| compound | symmetry | case | functional | remark | result |
|---|---|---|---|---|---|
| LiZrNO | P-6m2 | - | rMS-RPBEl | - | electron effective mass 0.52 m_e |
| NbTiC2 | Pmmn | - | WC | - | computed band gap 0.00 eV |
| Al4S4IClBr2 | P1 | - | DFT (LDA) | doubtful: it includes the strain energy of another functional's geometry | energy of mixing from Al2S2ClBr and Al2S2IBr in the Cm structure -1.257 meV/atom |
| FeSi-type PdAl | - | - | MACE-MPA-0 (machine-learned potential) | without LO-TO splitting | highest zone-center phonon 299 cm-1 |
| In2AlP2As | Cm | under an applied pressure of 1.5 GPa | hybrid DFT (HSE06) | - | lowest optical phonon at the zone centre (negative if imaginary) 46.91 cm⁻¹ |
| NbRu2Cu | P4/mmm | - | HISS | - | lowest optical phonon at the zone centre (negative if imaginary) 155.2 cm⁻¹ |
| NbSn2S6 | R-3 | - | rVV10 | without LO-TO splitting | highest zone-center phonon 323 cm-1 |
| Zr3Ti3CoSe2 | P-62m | - | hybrid DFT (HSE06) | - | computed band gap 0.00 eV |
| Pt6Zn2N | Fm-3m | on the lattice of Ni6Zn2N | r2SCAN-L | - | density of states within about 0.2 eV of the Fermi level 0.466 states/eV per atom |
| RbAg2YCl6 | R-3 | - | r2SCAN+SOC | - | formation energy -1.78 eV/atom |
| InAl3As2Sb2 | R3m | - | hybrid DFT (HSE06) | - | bulk modulus 60 GPa |
| ZrAgInAl | Pmmm | - | DFT (r2SCAN) | - | formation energy -0.33 eV/atom |
| GePtO4 | Cmmm | - | MACE-MPA-0 (machine-learned potential) | - | bulk modulus 177 GPa |
| ScGaAlN3 | Imm2 | +1.5% uniaxial strain along [010] | DFT-PBEsol | - | energy relative to the unstrained cell 1.665 meV/atom; uniaxial stress, positive in tension 3.675 GPa |
| Ni4Au | R-3m | under an applied pressure of 6 GPa | HSEsol | doubtful: the cell isn't fully relaxed | density of states within about 0.2 eV of the Fermi level 0.436 states/eV per atom; spin polarisation near the Fermi level -54.77 %; largest spin moment on one atom 1.006 μB |
| Ca3Sn2PbS6 | C2/m | - | SevenNet-0 (machine-learned potential) | without LO-TO splitting | highest zone-center phonon 222 cm-1 |
| Al5P4As | Imm2 | under an applied pressure of 4 GPa | hybrid DFT (HSE06) | - | computed band gap 2.03 eV |
| KGeO6I | P312 | +2.4% uniaxial strain along [1-100] | r2SCAN+D3(BJ) | - | volume 14.6 Å³/atom |
| BaCuInSn2 | Imm2 | - | DFT-PBEsol | - | longitudinal speed of sound in a polycrystal 3.586 km/s; transverse speed of sound in a polycrystal 1.980 km/s; elastic Debye temperature 222.6 K |
| Pd5Sn | R32 | - | DFT (r2SCAN) | - | formation energy -0.35 eV/atom |
| Sn4S3O3 | Cm | - | rev-vdW-DF2 | doubtful: it includes the strain energy of another functional's geometry | energy of mixing from Sn2O3 and Sn2S3 in the C2/m structure 76.61 meV/atom |
| B4CO4 | I-4 | - | SevenNet-l3i5+D3(BJ) (machine-learned potential) | - | volume 6.6 Å³/atom |
| Ga2CS | P-4m2 | with the lattice vectors of Al2CS | PBE0 | - | computed band gap 1.70 eV |
| HfPt4Se9Te | P3m1 | - | r2SCAN+rVV10 | - | density of states within about 0.4 eV of the Fermi level 0.213 states/eV per atom |